DFT results

Formula & Symmetry & System & Theory & Remark & Result \\
\hline
amorphous oxide of In and Ga in the atomic ratio 2:1 & - & O atom (neighbours Ga at 1.98 Å (which has 5 O), In at 2.11 Å (6 O), In at 2.16 Å (6 O), In at 2.19 Å (6 O)), defect-free, quenched sample 5 & LAK ΔSCF on r2SCAN geometries & not checked against measurements; a learned potential made the glass & O 1s core-level binding energy shift relative to the O average in the defect-free film 0.09 eV \\
amorphous oxide of Ga and Zn in the atomic ratio 1:5 & - & O atom (of a hydroxyl; neighbours Zn at 1.97 Å (which has 4 O), Zn at 2.04 Å (4 O), Zn at 2.12 Å (5 O); H at 0.987 Å; 0.99 Å from the defect) at interstitial H (charge +1; as a hydroxyl; nearest metals Zn at 2.4 Å, Zn at 2.4 Å, Zn at 2.5 Å, Zn at 2.5 Å and Zn at 2.7 Å) & r2SCAN ΔSCF & a learned potential made the glass; without the cell's charged background, about 0.2 eV higher per unit of positive charge & O 1s core-level binding energy shift relative to the O average in the defect-free film 1.29 eV \\
amorphous oxide with a metal composition of In:Ga:Zn = 10:1:1 & - & O atom (of a hydroxyl; neighbours In at 2.14 Å (which has 5 O), In at 2.17 Å (6 O); H at 0.966 Å; 0.97 Å from the defect) at interstitial H (charge +1; as a hydroxyl; nearest metals In at 2.8 Å, Zn at 2.8 Å, In at 2.9 Å, Ga at 3.4 Å and In at 3.7 Å) & LAK ΔSCF on r2SCAN geometries & a learned potential made the glass; includes a lasting rearrangement of the glass; without the cell's charged background, about 0.2 eV higher per unit of positive charge & O 1s core-level binding energy shift relative to the O average in the defect-free film 1.51 eV \\
Ir(111) surface with a 1/4 ML (2×2) oxygen overlayer in fcc hollow sites & - & O atom (bonded to C; O-C 1.18 Å; one of 2 alike) of intact adsorbed dicobalt hexacarbonyl tert-butylacetylene, coverage 0.98 per nm² & r2SCAN ΔSCF on r2SCAN+rVV10 geometries & not checked against measurements; at best metastable, as a reacted form is lower & ΔEB(O 1s) + Φ(adsorbate-free surface), relative to gaseous Co2(CO)6(HC≡CtBu), O bonded to C -2.70 eV; initial-state part of the O 1s shift (relative to O bonded to C in gaseous CCTBA, after adding the adsorbate-free surface's work function) -0.14 eV; final-state (screening) part of the O 1s shift (relative to O bonded to C in gaseous CCTBA, after adding the adsorbate-free surface's work function) -2.56 eV \\
amorphous oxide with a metal composition of In:Ga:Zn = 1:4:1 & - & O atom (neighbours Ga at 1.84 Å (which has 4 O), Ga at 1.87 Å (5 O), In at 2.19 Å (5 O)), defect-free, quenched sample 4 & LAK ΔSCF on r2SCAN geometries & not checked against measurements; a learned potential made the glass & O 1s core-level binding energy shift relative to the O average in the defect-free film 0.08 eV \\
adsorbate-free Pd(111) & - & O atom (in C5MoO5; bonded to C; O-C 1.16 Å; one of 3 alike) of reacted Mo(CO)6 (split into C5MoO5 (on Pd) and CO (on Pd)), coverage 0.95 per nm² & r2SCAN ΔSCF on r2SCAN+rVV10 geometries & not checked against measurements; other products may be lower & O 1s XPS chemical shift (work function of the adsorbate-free surface added) from O bound to C in gas-phase molybdenum hexacarbonyl -3.23 eV; initial-state part of the O 1s shift (relative to O bonded to C in gaseous hexacarbonylmolybdenum, after adding the adsorbate-free surface's work function) -0.61 eV; final-state (screening) part of the O 1s shift (relative to O bonded to C in gaseous hexacarbonylmolybdenum, after adding the adsorbate-free surface's work function) -2.62 eV \\
a-HfO2-coated WSe2 monolayer & - & O atom (bonded to 3 Hf at 2.03 to 2.18 Å; 2.7 Å from the defect's centre; 6.3 Å into the amorphous HfO2 from the other interface) at interstitial H (charge -1; 6.6 Å into the amorphous HfO2 from the interface) in a stack & r2SCAN ΔSCF on HSE06+D3(BJ) geometries & atoms' shifts narrowly missed their lab check; one small model of the interface; includes a wider rearrangement of the stack & O 1s core-level shift with respect to the mean binding energy in the interior of a-HfO2 without the defect -0.10 eV \\
bare, unpassivated (111) Cu2O & - & O atom (in C2F3O2; bonded to C, and to Cu of the surface) of reacted CF3COOH (split into C2F3O2 (on Cu) and H (on O)), coverage 0.81 per nm² & r2SCAN ΔSCF on r2SCAN+rVV10 geometries & not checked against measurements; another termination may be more stable; the surface is metastable, as it has a lower form; includes a rearrangement of the slab; other products may be lower & O 1s XPS chemical shift referenced to the O atom bonded to C in the free CF3COOH molecule -2.16 eV; O 1s BE shift, initial-state part (reference: O bonded to C in gas-phase CF3COOH) 0.17 eV; electronic relaxation part of the oxygen 1s XPS shift, referenced to O attached to C in CF3COOH vapour -2.33 eV \\
bilayer model 2 of a-SiO2 on top of a-InGaZnO4 & - & O atom (bonded to 2 Si at 1.61 to 1.62 Å with an angle of 138°; 3.1 Å from the defect's centre; 2.3 Å into the amorphous SiO2 from the interface) at an O vacancy with added F (charge +1; 0.5 Å into the amorphous SiO2 from the interface) in a stack & r2SCAN ΔSCF on HSE06 geometries & atoms' shifts narrowly missed their lab check; one small model of the interface; includes a wider rearrangement of the stack; includes this model's interface dipole & O 1s core-level shift with respect to the mean binding energy in the interior of a-InGaZnO4 without the defect 2.38 eV \\
amorphous Al2O3 film on amorphous SiO2 & - & O atom (bonded to 3 Al at 1.80 to 2.09 Å; 3.9 Å from the defect's centre; 2.7 Å into the amorphous Al2O3 from the interface) at interstitial H (charge +1; 0.1 Å into the amorphous Al2O3 from the interface) in a stack & r2SCAN ΔSCF on HSE06 geometries & atoms' shifts narrowly missed their lab check; one small model of the interface; includes a wider rearrangement of the stack & XPS binding-energy shift of O 1s from the same atom's defect-free value 1.34 eV \\
amorphous oxide with a metal composition of In:Ga:Zn = 5:1:6 & - & O atom (of those within 4 Å) whose 1s level changes most at an O vacancy (charge 0) & r2SCAN ΔSCF & not checked against measurements; a learned potential made the glass; some sites may ionize in a larger cell; some sites include a lasting rearrangement of the glass & ΔEB(O 1s) relative to the O average in the defect-free film (mean of 26 sites) 0.14 eV; minimum ΔEB(O 1s) over 26 sites, referenced to the mean for O in the defect-free film -1.26 eV; O 1s core-level binding energy shift relative to the O average in the defect-free film (maximum over 26 sites) 0.87 eV; O 1s XPS BE shift variability between sites (1 SD, n = 26) 0.45 eV; mean core-level binding-energy shift ΔEB of O 1s (3 sites bonded to 1 Ga and 3 Zn, zero at the O average of the defect-free film) 0.45 eV; mean O 1s core-level binding-energy shift over the 3 sites bonded to 2 In, 1 Ga and 1 Zn (relative to the O mean in the defect-free film) 0.37 eV \\
amorphous In-Ga-Zn oxide (In:Ga:Zn = 2:1:3) & - & O atom (of a hydroxyl; neighbours Zn at 2.00 Å (which has 4 O), In at 2.16 Å (6 O), In at 2.29 Å (5 O); H at 1.010 Å; 1.01 Å from the defect) at interstitial H (charge -1; as a hydroxyl; nearest metals Zn at 2.5 Å, Zn at 2.6 Å, Zn at 2.6 Å, Ga at 2.7 Å and In at 2.7 Å) & r2SCAN ΔSCF & a learned potential made the glass; it may ionize in a larger cell; metals trap two of the electrons, and in HSE06 such forms are almost never as stable as charge +1; without the cell's charged background, about 0.2 eV higher per unit of positive charge & O 1s core-level binding energy shift relative to the O average in the defect-free film 0.35 eV \\
monoclinic HfO2 & P21/c & Al on Hf's site next to In on Hf's site, charge -2, atom: O with 1 Al at 1.86 Å, 1 Hf at 2.08 Å and 1 In at 2.16 Å, 1.9 Å from the defect & r2SCAN ΔSCF & such values missed their lab check & O 1s core-level shift relative to the same site in the perfect crystal -0.89 eV; O 1s BE shift referenced to the mean over O sites in the pristine host -1.14 eV; initial-state O 1s binding-energy shift with respect to the corresponding site in the pristine crystal -0.94 eV; final-state contribution to the O 1s core-level shift relative to the same site in the perfect crystal 0.05 eV \\
amorphous oxide of Ga and Zn in the atomic ratio 1:1 & - & O atom (neighbours Ga at 1.85 Å (which has 4 O), Ga at 1.85 Å (4 O), Zn at 2.21 Å (4 O), Zn at 2.36 Å (5 O)), defect-free, quenched sample 4 & r2SCAN ΔSCF & not checked against measurements; a learned potential made the glass & O 1s core-level binding energy shift relative to the O average in the defect-free film 0.09 eV \\
amorphous In-Ga-Zn oxide (In:Ga:Zn = 2:3:1) & - & O atom (neighbours Ga at 1.79 Å (which has 4 O), In at 2.08 Å (5 O), In at 2.11 Å (6 O)), defect-free, quenched sample 8 & HSE06 ΔSCF on r2SCAN geometries & not checked against measurements; a learned potential made the glass & O 1s core-level binding energy shift relative to the O average in the defect-free film -0.02 eV \\
InGaZnO4 in a low-density amorphous state at 5.24 g/cm³ & - & O atom (neighbours Ga at 1.84 Å (which has 4 O), Ga at 1.89 Å (4 O), Zn at 2.01 Å (5 O); 2.53 Å from the defect) at an O vacancy with one H 3.9 Å away (charge -1; as H on metal; the missing O was bonded to 2 In and 1 Ga; the metals nearest to the vacant site are In at 1.6 Å, In at 2.0 Å, In at 2.9 Å, In at 3.5 Å and Ga at 3.5 Å) & r2SCAN ΔSCF & not checked against measurements; a learned potential made the glass; metals trap two of the electrons, and in HSE06 such forms are almost never as stable as charge +1; without the cell's charged background, about 0.2 eV higher per unit of positive charge & O 1s core-level binding energy shift relative to the O average in the defect-free film 0.18 eV \\
amorphous Ga2O3 & - & O atom (neighbours Ga at 1.78 Å (which has 4 O), Ga at 1.86 Å (4 O), Ga at 2.10 Å (5 O); 2.37 Å from the defect) at an O vacancy holding one H (charge +1; as H on metal; the missing O was bonded to 3 Ga; nearest metals Ga at 1.9 Å, Ga at 2.2 Å, Ga at 2.2 Å, Ga at 3.2 Å and Ga at 3.4 Å) & HSE06 ΔSCF on r2SCAN geometries & not checked against measurements; a learned potential made the glass; without the cell's charged background, about 0.2 eV higher per unit of positive charge & O 1s core-level binding energy shift relative to the O average in the defect-free film 0.26 eV \\
hydroxylated bixbyite In2O3(111), with 3.4 bridging OH per nm² & - & O atom (bonded to H and C, and to In of the surface; donating an H bond to O) of intact adsorbed HCOOH, coverage 0.56 per nm² & PBEsol ΔSCF on r2SCAN+rVV10 geometries & not checked against measurements; at best metastable, as a reacted form is lower & O 1s core-level shift with respect to the O atom bound to H and C in gaseous HCOOH -4.25 eV \\
amorphous Ta2O5 with 4.7 OH per nm² & - & O atom (in C3H7AlO; bonded to C and Al) of the adsorbed product of the step O-H* + O-AlMe(OiPr)* → (O)2Al(OiPr)* + CH4 (earlier: AlMe2(OiPr) monomer binds at O-H and loses Me as CH4), coverage 0.79 per nm² & r2SCAN ΔSCF on r2SCAN+rVV10 geometries & not checked against measurements; one small patch, and a learned potential made the glass; the surface is metastable, as it has a lower form; the product may have lower forms & BE(O 1s) − BE(O 1s of O bonded to C and Al in AlMe2(OiPr) gas) -0.70 eV; initial-state part of the O 1s shift (relative to O bonded to C and Al in gaseous AlMe2(OiPr)) 0.10 eV; final-state (screening) part of the O 1s shift (relative to O bonded to C and Al in gaseous AlMe2(OiPr)) -0.80 eV \\
SiO2-on-GaN heterostructure with (1-100) substrate orientation & - & O atom (bonded to 1 Si at 1.61 Å and 1 Ga at 1.78 Å with an angle of 140°; 2.9 Å from the defect's centre; 1.2 Å into the amorphous SiO2 from the interface) at an N vacancy (charge +1; 0.6 Å into the GaN from the interface) in a stack & HSE06 ΔSCF & atoms' shifts narrowly missed their lab check; one small model of the interface; atoms move off their sites & XPS binding-energy shift of O 1s from the same atom's defect-free value 0.75 eV \\
amorphous In-Zn oxide (In:Zn = 1:3) & - & O atom (neighbours Zn at 1.92 Å (which has 4 O), Zn at 1.98 Å (4 O), Zn at 2.04 Å (4 O), Zn at 2.14 Å (4 O); 2.38 Å from the defect) at an O vacancy holding two H (charge 0; as two H on metals; the missing O was bonded to 4 Zn; nearest metals Zn at 1.7 Å, Zn at 2.0 Å, Zn at 2.5 Å, Zn at 3.1 Å and Zn at 3.4 Å) & LAK ΔSCF on r2SCAN geometries & not checked against measurements; a learned potential made the glass; includes a lasting rearrangement of the glass & O 1s core-level binding energy shift relative to the O average in the defect-free film -0.35 eV \\
amorphous SiO2 with 4.1 OH per nm² & - & O atom (in ClOV; bonded to V; accepting an H bond from O) of the adsorbed product of the step O-H* + O-VOCl2* → (O)2VOCl* + HCl (earlier: VOCl3 binds at O-H and loses Cl as HCl), coverage 0.69 per nm² & r2SCAN ΔSCF on r2SCAN+rVV10 geometries & not checked against measurements; one small patch, and a learned potential made the glass; the surface is metastable, as it has a lower form; the product may have lower forms & O 1s XPS chemical shift referenced to the O atom bonded to V in the free VOCl3 molecule -0.90 eV; O 1s BE shift, initial-state part (reference: O bonded to V in gas-phase VOCl3) -0.21 eV; electronic relaxation part of the oxygen 1s XPS shift, referenced to O attached to V in VOCl3 vapour -0.69 eV \\
amorphous oxide of In and Zn in the atomic ratio 1:2 & - & O atom (neighbours Zn at 2.01 Å (which has 4 O), Zn at 2.01 Å (4 O), Zn at 2.04 Å (4 O), In at 2.21 Å (6 O)), defect-free, quenched sample 7 & HSE06 ΔSCF on r2SCAN geometries & not checked against measurements; a learned potential made the glass & O 1s core-level binding energy shift relative to the O average in the defect-free film 0.21 eV \\
amorphous Al2O3 on monolayer MoS2 & - & O atom (bonded to 2 Al at 1.70 to 1.71 Å with an angle of 111°; 0.0 Å from the defect's centre; 1.6 Å into the amorphous Al2O3 from the interface) at an O dangling bond (backed by two Al) (charge -1; 1.6 Å into the amorphous Al2O3 from the interface) in a stack & HSE06 ΔSCF on HSE06+D3(BJ) geometries & atoms' shifts narrowly missed their lab check; one small model of the interface & XPS binding-energy shift of O 1s from the same atom's defect-free value -4.29 eV \\
amorphous oxide with a metal composition of In:Ga:Zn = 1:3:6 & - & O atom (neighbours Ga at 1.83 Å (which has 4 O), Zn at 2.03 Å (4 O), In at 2.10 Å (6 O)), defect-free, quenched sample 7 & LAK ΔSCF on r2SCAN geometries & not checked against measurements; a learned potential made the glass & O 1s core-level binding energy shift relative to the O average in the defect-free film -0.32 eV \\
amorphous oxide of In and Zn in the atomic ratio 2:1 & - & O atom (neighbours Zn at 1.91 Å (which has 5 O), Zn at 1.92 Å (4 O), In at 2.24 Å (4 O); 3.1 Å from the defect) at an O vacancy (charge 0; the missing O was bonded to 3 In; nearest metals In at 1.3 Å, In at 1.7 Å, In at 3.4 Å, Zn at 3.5 Å and In at 3.5 Å) & r2SCAN ΔSCF & not checked against measurements; a learned potential made the glass; the structure isn't a minimum in HSE06; it may ionize in a larger cell; includes a lasting rearrangement of the glass & O 1s core-level binding energy shift relative to the O average in the defect-free film -0.92 eV \\
HfO2/SiO2/Si(001) & - & O atom (bonded to 3 Hf at 2.04 to 2.16 Å; 2.2 Å from the defect's centre; 4.5 Å into the amorphous HfO2 from the SiO2/HfO2 interface nearest the channel's lower face) at an O vacancy (charge 0; 4.5 Å into the amorphous HfO2 from the SiO2/HfO2 interface nearest the channel's upper face) in a stack & r2SCAN ΔSCF on HSE06 geometries & atoms' shifts narrowly missed their lab check; one small model of the interface; without the defect, a final state kept from drawing electrons into an empty level; a final state kept from drawing electrons into an empty level & XPS binding-energy shift of O 1s from the same atom's defect-free value -0.10 eV \\
amorphous oxide with a metal composition of In:Ga:Zn = 1:1:2 & - & O atom (neighbours Ga at 1.90 Å (which has 4 O), Zn at 1.94 Å (4 O), Ga at 2.06 Å (5 O), In at 2.41 Å (5 O)), defect-free, quenched sample 8 & HSE06 ΔSCF on r2SCAN geometries & not checked against measurements; a learned potential made the glass & O 1s core-level binding energy shift relative to the O average in the defect-free film 0.23 eV \\
HfZrO4 & Pc & F on O's site next to La on Hf's site, polar orthorhombic phase, Hf and Zr in alternate (001) planes, charge 0, on the O site with 2 Hf at 2.04 to 2.13 Å and 1 Zr at 2.17 Å, atom: O with 1 Zr at 2.03 Å, 1 Hf at 2.06 Å and 1 La at 2.21 Å, 2.2 Å from the defect & HSE06 ΔSCF on r2SCAN geometries & such values missed their lab check & O 1s core-level shift relative to the same site in the perfect crystal -0.25 eV; O 1s BE shift referenced to the mean over O sites in the pristine host -0.49 eV \\
hydroxylated (0001) surface of hexagonal La2O3 with 10.0 OH groups per nm² & - & O atom (in C2H6AlO; bonded to H and Al, and to La of the surface; accepting 2 H bonds from O) of the adsorbed product of the step O-AlEt2* + H2O → O-AlEt(OH)* + C2H6 (earlier: AlEt3 monomer binds at O-H and loses Et as C2H6), coverage 0.83 per nm² & HSE06 ΔSCF on r2SCAN+rVV10 geometries & its lab check passed, but had no case like this; one of several forms of this termination; the surface is metastable, as it has a lower form; the substrate's O line converged slowly; the product may have lower forms; a little less sure, as it converged slowly & O 1s relative binding energy (substrate line set to zero) 3.88 eV \\
hydroxylated wurtzite ZnO(10-10), with 3.0 terminal OH, 3.0 bridging OH and 3.0 H2O per nm² & - & O atom (in C5HF6O2; bonded to C) of reacted hexafluoroacetylacetone (enol) (split into C5HF6O2 (on Zn) and H (on O)), coverage 0.75 per nm² & HSE06 ΔSCF on r2SCAN+rVV10 geometries & not checked against measurements; other products may be lower & core-level O 1s binding-energy shift relative to O bonded to C in gaseous Hhfac -2.31 eV \\
monoclinic HfO2(001) on amorphous SiO2 & - & O atom (bonded to 1 H at 0.97 Å and 2 Hf at 2.03 to 2.18 Å; bonded to the added H; 0.1 Å into the monoclinic HfO2 from the interface) at an O vacancy with added 2 H (charge +4; 0.5 Å into the amorphous SiO2 from the interface) in a stack & PBEsol ΔSCF on HSE06 geometries & atoms' shifts narrowly missed their lab check; one small model of the interface; atoms move off their sites; the passivant doesn't stay bonded at the defect & XPS binding-energy shift of O 1s from the same atom's defect-free value 3.37 eV; initial-state O 1s binding energy shift relative to the same atom in the defect-free structure 2.53 eV; screening part of the defect-induced O 1s core-level shift (same atom, with vs. without the defect) 0.84 eV \\